Calculated properties

## hydroxylated monoclinic HfO2(-111), with 2.3 terminal OH and 2.3 bridging OH per nm², Cl atom (in Cl3Zr; bonded to Zr, and to Hf of the surface; one of 2 alike) of reacted ZrCl4 (split into Cl3Zr (on Hf and O) and Cl (on Hf)), coverage 0.76 per nm²
r2SCAN+rVV10 results
remark: other products may be lower
interatomic distance between bonded Cl and Zr atoms: 2.47 Å
adsorbate–surface Cl–Hf bond length: 2.79 Å
height relative to the topmost heavy atom of the surface before adsorption: 0.9 Å

## indium zinc oxide (amorphous, 2 In per 1 Zn), O atom (bonded to 3 In and 1 Zn; 3.02 Å from the defect) at interstitial H (charge +1; as a hydroxyl; nearest metals Zn at 2.4 Å, Zn at 2.5 Å, In at 2.6 Å, In at 2.7 Å and In at 2.9 Å)
HSE06 on r2SCAN geometries results
remark: such values missed their lab check; a learned potential made the glass
¹⁷O quadrupolar coupling constant C_Q: -2.85 MHz